DFT results

Calculations on a C dangling bond with three Si neighbors and an added S atom near the polar 4H-SiC/SiO₂ interface (1.0 Å into the 4H-SiC from interface 2, the C face, (000-1), of 4H-SiC against SiO2) with HSE06 (remark: one site in one model; shallow levels aren't counted; a lower structure may be missing) yield a thermodynamically stable charge state with E_F at the 4H-SiC valence band maximum of 1 e and a q(E_F = E_C), 4H-SiC of -1 e.